HfZrW2C4 in P2/m | GGA-PBEsol | electronic density of states near the Fermi level (within about 0.2 eV) 0.276 states/eV per atom | Hill-averaged shear modulus G_H 218.0 GPa | aggregate Young's modulus Y (VRH) 532.0 GPa | Hill-averaged Poisson ratio 0.220 | longitudinal sound velocity v_l (polycrystalline) 6.905 km/s | polycrystalline transverse sound velocity 4.137 km/s
infinite-layer SrCuO2 in P4/mmm | r2SCAN+rVV10 | electronic density of states near the Fermi level (within about 0.2 eV) 0.174 states/eV per atom | mean magnitude of the group velocity on the Fermi surface 6.909 10⁵ m/s
Au2Cu in Cmcm, #63, +1% isotropic strain within the (001) plane | GGA-PBEsol | electronic density of states near the Fermi level (within about 0.2 eV) 0.283 states/eV per atom | ΔE vs. the undeformed cell 1.257 meV per atom | average in-plane normal stress (+ tensile, − compressive) 1.341 GPa
FePdMg2N in P4/mmm, #123 | r2SCAN meta-GGA | electronic density of states near the Fermi level (within about 0.2 eV) 0.377 states/eV per atom | spin polarization near the Fermi level -55.55 % | largest on-site spin moment 2.540 μ_B
Pd2CoSn4 in C2/m, #12, -1.5% isotropic strain within the (001) plane | GGA-PBEsol | electronic density of states near the Fermi level (within about 0.2 eV) 0.439 states/eV per atom | ΔE vs. the undeformed cell 3.624 meV per atom | average in-plane normal stress (+ tensile, − compressive) -2.097 GPa
Y2Ni2Zn in Immm, #71, sheared by +2.25% between the [100] and [010] axes | HSE06 hybrid DFT | electronic density of states near the Fermi level (within about 0.2 eV) 0.492 states/eV per atom | ΔE vs. the undeformed cell 1.449 meV per atom | tangential stress 1.112 GPa
Hf3Zr3PdSb2 in P-62m, #189, under biaxial strain of +4.5% in the (0001) plane, other dimensions fixed | GGA-PBEsol | electronic density of states near the Fermi level (within about 0.2 eV) 0.579 states/eV per atom | ΔE vs. the undeformed cell 75.40 meV per atom | average in-plane normal stress (+ tensile, − compressive) 11.58 GPa
Pt5Cu in P4/mmm, #123 | r2SCAN+SOC | electronic density of states near the Fermi level (within about 0.2 eV) 1.317 states/eV per atom
Y2Os2CGe2 in C2/m, #12 | r2SCAN meta-GGA | electronic density of states near the Fermi level (within about 0.2 eV) 0.340 states/eV per atom
TaWSi3C5 in P3m1, #156 | optB88-vdW | electronic density of states near the Fermi level (within about 0.2 eV) 0.248 states/eV per atom
Nb2VNi in Ama2, #40, uniaxial strain ε = -0.8% along [010] | HSE06 hybrid DFT | electronic density of states near the Fermi level (within about 0.2 eV) 0.700 states/eV per atom | ΔE vs. the undeformed cell 0.563 meV per atom | applied uniaxial stress (σ > 0 for tension) -1.536 GPa
Hf3Zr2In3 in Immm, #71 | DFT-LDA | electronic density of states near the Fermi level (within about 0.2 eV) 0.827 states/eV per atom